Calculated properties

| compound | space group | method | effective mass of electrons [m_e] |
|---|---|---|---|
| C12H14Cl2N2OSZn | P-1, no. 2 | r²SCAN+rVV10 | 16.00 |